DFT results

rev-vdW-DF2 predicts that the band of the antisymmetric C-H stretch of CH2 bonded to C and N (one mode per cell) at the reacting site after the step O-H* + (O)2Hf(NEtMe)2* → (O)3Hf(NEtMe)* + HNEtMe (earlier: Hf(NEtMe)4 binds at O-H and loses NEtMe as HNEtMe, then the grafted group loses NEtMe as HNEtMe to another O-H) on amorphous SiO2 surface carrying 4.1 × 10¹⁴ OH/cm² (1.5 nm² cell) (remark: one small patch, and a learned potential made the glass; the product may have lower forms) has an average length of the stretching bonds of 1.106 angstrom.